PBE run on monoclinic Si₄TiWZr₂ [Pm, #6] finished: mean atomic volume = 16.1 Å^3/atom